DFT results

According to rev-vdW-DF2 on r2SCAN+rVV10 geometries, one He atom in amorphous GeSe2 network (remark: not checked against measurements; a learned potential made the glass) has a gas permeation barrier, taken as the maximum insertion energy along the easiest path through the glass with respect to the free gas (median of 5 supercells) of 0.31 eV and a median diffusion barrier over 5 cells (highest point on the lowest-barrier path through the glass, relative to the lowest-energy site) of 0.36 eV.
At the PBEsol on HSE06 geometries level, C at an interstitial site (C_i) in monoclinic Ga2O3 (charge +1, spin 1/2, about C1 symmetry, nucleus: Ga with 6 O at 1.92 to 2.14 Å, 4.58 Å from the atom with the most spin) (remark: this charge is never the stable one) shows a ⁶⁹Ga nuclear quadrupole coupling eQV_zz/h of 12.7 MHz and a spin-up minus spin-down electron count in the atom's Voronoi cell of 0.006 electrons.
According to B3LYP-D4/C-PCM, the first transition state for NH3-assisted hydrolysis of the Si–N bond in the silicon nitride cluster model Si(NH2)2F-N(SiH3)2 in aqueous solution (3 further explicit waters, etchant at 1 mol/L, associative path; at this point: Si-O forms) has a Si–N(leaving group) distance of 1.727 Å, a modulus of the imaginary frequency ωi of 48 cm^-1, a silicon–oxygen separation along the forming bond of 2.756 Å and an attack angle relative to the bond to the leaving group of 81 °.
According to LAK on r2SCAN geometries, an O atom (bonded to 2 In, 1 Ga and 1 Zn; 3.30 Å from the defect) at an O vacancy (charge 0; the missing O was bonded to 1 In, 1 Ga and 1 Zn; nearest metals In at 1.8 Å, Ga at 2.5 Å, Zn at 2.6 Å, Zn at 2.7 Å and In at 3.3 Å) in amorphous In-Ga-Zn oxide (In:Ga:Zn = 3:2:1) (remark: such values missed their lab check; a learned potential made the glass; it may ionize in a larger cell) has a ¹⁷O C_Q of -2.46 MHz.
At the RPBE on r2SCAN geometries level, Ge on W's site in amorphous Ru46W28N26 (mean over sites) (remark: not checked against measurements; a learned potential made the glass; some hops end in hardly any well; only 2 sites gave a value; sites were chosen for an easy hop of the host's atom) shows an Em (hop into adjacent W vacancy) of 0.68 eV.
According to r2SCAN+rVV10, the etch step (*Ge)2Ge(OH)2 + H2O(g) + NH3(g) → (*Ge)Ge(OH)3 + *GeH + NH3(g) (H2O breaking the Ge-Ge back bond, with NH3 as the proton's relay; once the site has reacted with 1 H2O) on Ge(111), with one H on each top Ge atom (1.25 nm² cell) (remark: not checked against measurements) has an energy of co-adsorption of both molecules prior to reaction (exothermic negative) of -0.98 eV, an overall reaction energy (isolated reactants to isolated products) of 0.19 eV, a ΔE_rxn from isolated reactants to adsorbed products (before desorption) of -0.01 eV and a desorption energy of the gas-phase product of 0.20 eV.
At the r²SCAN level, Ag at an interstitial site (Ag_i) in ZrHfO4 (No. 4) (chemically ordered alloy) (remark: the spin is unsure; a lower state may be missing; the guest may have taken a host atom's site) shows an unpaired-electron count n_unp at a net charge of -1 of 0.0.
At the rev-vdW-DF2 with HSE06 band edges level, Pt at an interstitial site (Pt_i) in Al3InP4 (No. 215) (atomically ordered alloy, each species in equilibrium with its pure elemental phase) (remark: a lower state may be missing; not checked against measurements) shows a midgap formation energy of 1.51 eV and a q minimizing the formation energy E_f(q) at EF = Eg/2 above the VBM of 0.00 e.
At the r2SCAN+rVV10 level, a free-standing rock-salt (Fm-3m) AlN(110) slab with 10 cation layers (2 by 2 cell, each surface having taken up 2 H2O for every 46 Å²) (remark: not checked against measurements) shows a formation energy from bulk wurtzite (P63mc) and free H2O molecules at 0 K of 358.6 meV per cation and a relative energy of the parent bulk structure with respect to wurtzite (P63mc) of 289.1 meV per cation.
According to ωB97M-V/SMD//B3LYP-D4 with no outer waters, the aqueous conversion of [Hg(C6H5N3)(H2O)5]²⁺ (distorted octahedral, singlet, ligand bound by 1 ring N, protonated at ring N) to [Hg(C6H5N3)(H2O)3]²⁺ (seesaw, singlet, ligand bound by 1 ring N, protonated at ring N) (balanced by liquid water; ligand, in any protonation state: benzotriazole) (remark: not checked against measurements) has a standard-state Gibbs free energy change (25 °C) of -1.6 kJ/mol.
According to r²SCAN, an O atom (bonded to 3 In; 2.83 Å from the defect) at an O vacancy (charge 0; the missing O was bonded to 4 In; nearest metals In at 1.9 Å, In at 2.0 Å, In at 2.4 Å, In at 2.5 Å and In at 3.6 Å) in amorphous In2O3 (remark: not checked against measurements; a learned potential made the glass; it may ionize in a larger cell; with the core hole its sign may differ) has an initial-state chemical shift of the O 1s binding energy from its mean in the defect-free film of -0.04 eV and an initial-state O 1s core-level binding energy shift relative to the same atom in the defect-free structure of 0.08 eV.
According to HSE06 on r2SCAN geometries, a Zn atom (bonded to 4 O; 3.52 Å from the defect) at an O vacancy holding two H (charge 0; as two H on metals; the missing O was bonded to 1 In, 1 Ga and 2 Zn; nearest metals In at 2.1 Å, Zn at 2.1 Å, Zn at 2.1 Å, Ga at 2.5 Å and Zn at 3.4 Å) in amorphous indium gallium zinc oxide with an atomic ratio of In:Ga:Zn = 1:1:2 (remark: such values missed their lab check; a learned potential made the glass; the sign means little, as η is near 1) has a ⁶⁷Zn NQCC (C_Q) of -19.3 MHz.